W solute at the Σ19(116)[1-10] symmetric tilt GB in bcc Mo (substituting for Mo, 3.27 solute atoms per nm²) was studied in r2SCAN (remark: the solute's site lies off the boundary plane), where its minimum W–Mo separation equals 2.68 Å, its QTAIM (Bader) atomic charge of the W solute equals -0.13 e and its segregation-induced normal expansion of the grain boundary, relative to the undecorated boundary equals 0.00 Å.